DFT results

Calculations on orthorhombic Mg2In3 in No. 65 with r2SCAN+rVV10 yield a modulus of rigidity of 21 GPa and a Young's modulus of 55 GPa.
With r2SCAN meta-GGA, we obtain for trigonal Sc8ThN9 in No. 164 a density ρ of 5.53 g/cm^3, an E_compound − E_competing phases of 62 meV/atom, a cohesive energy Ec of 6.58 eV atom⁻¹ and a Fermi-level density of states of 0.07 per eV per atom.
Calculations on trigonal HfMnAs2 in No. 164 with r2SCAN meta-GGA (remark: the magnetic order is undecided) yield a total magnetic moment per atom of 1.07 Bohr magnetons per atom.
Calculations on a neutral Te vacancy in triclinic Sr9Bi2Te6 in No. 2 (Te-rich limit) with r2SCAN+rVV10 yield a ΔEf of 4.51 eV.
Calculations on rhombohedral Ti4Mn2CoSn (01-15) in No. 166 with r2SCAN meta-GGA yield a WF of 3.92 eV.
With r2SCAN meta-GGA, we obtain for cubic BaLa3Al4O12 (310) in No. 229 an E_surf of 1.27 J/m^2.
With r2SCAN+rVV10, we obtain for rhombohedral Ba7Nb6O21 in No. 166 a K0 of 142 GPa.
With r2SCAN+U, we obtain for orthorhombic BaY2MnO5 in No. 62 a total magnetic moment per atom of 0.00 Bohr magnetons per atom.
With r2SCAN meta-GGA, we obtain for monoclinic Li4ScHf2N5 in No. 11 an atomic volume of 10.1 Å³ per atom.
With DFT (PBEsol), we obtain for Ho2ScHfRe6Os2 in P3m1 a K0 of 243 GPa.
Calculations on Rb3W2O8 in C2/m with r2SCAN, for its lowest face yield a surface energy of 0.21 J/m^2 and a surface IP of 6.36 eV.
With r2SCAN meta-GGA, we obtain for monoclinic MnGa15As15Se (010) in No. 8 an E_surf of 0.68 J/m^2.
Calculations on trigonal Y6O6(CN2)2Te in No. 164 with r2SCAN meta-GGA yield a high-frequency dielectric constant ε∞ (r2SCAN) of 4.53.
Calculations on orthorhombic RhVO4 in No. 63 with HSE06 hybrid DFT yield a calculated electronic band gap of 2.17 eV.
With r2SCAN+rVV10, we obtain for cubic CsTlF3 (111) in No. 225 (different surface termination) (remark: may be polar) an E_surf of 0.47 J/m^2.
With r2SCAN+rVV10, we obtain for monoclinic Rb7Ce3GdMnS12 in No. 5 a K0 of 41 GPa.
With r2SCAN meta-GGA, we obtain for rhombohedral Er2ZnSe4 in No. 166 an atomic volume of 26.4 Å³ per atom.
With r2SCAN meta-GGA, we obtain for tetragonal Cu2ZnSiTe4 in No. 82 a density ρ of 5.71 g/cm^3, an E_compound − E_competing phases of 9 meV/atom and a cohesive energy Ec of 3.11 eV atom⁻¹. Measurements on Cu2ZnSiTe4 (stannite, I-42m) find a density of 5.77 g/cm³ (300 K, X-ray).
With HSE06 hybrid DFT, we obtain for LuAlO3 in Pnma a calculated Eg^dir of 7.74 eV, a calculated E_gap with SO coupling of 7.70 eV, a density ρ of 8.36 g/cm^3 and an E_compound − E_competing phases of 15 meV/atom. As measured, it has a density of 8.4 g/cm³ (298 K, Ce-activated).
With HSE06 hybrid DFT, we obtain for monoclinic Zn4GeS6 in No. 9 a heat of formation of -0.72 eV atom⁻¹.
Calculations on triclinic Ge16HF31 in No. 1 with r2SCAN+D4 yield an atomic volume of 15.6 Å³ per atom.
Calculations on HfNbTe4 in P2/m with r2SCAN meta-GGA yield a heat of formation of -0.72 eV atom⁻¹.
With r2SCAN+rVV10, we obtain for CsLa2AgTe4 in P21/c an atomic volume of 38.0 Å³ per atom.
With HSE06 hybrid DFT, we obtain for hexagonal BeBCN3 in No. 176 a total magnetic moment per atom of 0.00 Bohr magnetons per atom.
With r2SCAN meta-GGA, we obtain for tetragonal TiIr5Ga2 in No. 139 a heat of formation of -0.58 eV atom⁻¹.
With r2SCAN meta-GGA, we obtain for tetragonal BaZrN2 in No. 129 a surface energy weighted by Wulff facet area fractions of 0.90 J/m^2, a fraction of the Wulff shape covered by the predominant {hkl} family of 43 %, a flatness of the Wulff construction of 1.71, an elongation of the equilibrium morphology of 1, a sphericity of the Wulff shape of 0.86 and a formation energy of a 5 nm nanoparticle of -1.390 eV atom⁻¹.
Calculations on trigonal Sc2AlSiSe4 in No. 164 with HSE06 hybrid DFT yield a heat of formation of -1.28 eV atom⁻¹.
With vdW-DF-cx, we obtain for NiAuZn in P4mm an atomic volume of 13.5 Å³ per atom.
Calculations on the (101) surface of Ru2AlSi in P4/mmm with r2SCAN meta-GGA yield a WF of 4.80 eV.
With DFT (PBEsol), we obtain for the (211) surface of α-ZrSi in Pnma an E_surf of 1.97 J/m^2.
With r2SCAN+rVV10, we obtain for orthorhombic PbVO3Cl (100) in No. 62 an E_vac − E_VBM of 6.54 eV.
With the study of a defect (r2SCAN, against HSE06's band edges, with one trapped carrier's self-interaction removed), we obtain for Zn on Ga's site in KNaGa2O4 in I-4 a dopant defect formation energy with EF at the centre of the gap of 0.46 eV.